We ran PET-OMat-S+D3(BJ) (machine-learned potential) on PbCd3STe3 [P3m1] (at the lattice parameters of Cd3HgSTe3) (remark: without LO-TO splitting) and found that its highest zone-center phonon frequency is 272 cm-1.

We ran AFQMC on Rb2HSeI [P2_1/m] and found that its cohesive energy is 2.770 eV/atom.

When Sn3Pb3Si2 [P3m1] (+1% biaxial strain in the (0001) plane) is calculated with PET-OMat-S (machine-learned potential), the volume is 35.0 Å³/atom.

When Co2NiFe3 [C2/m] is calculated with PBEsol, the volume is 10.9 Å³/atom.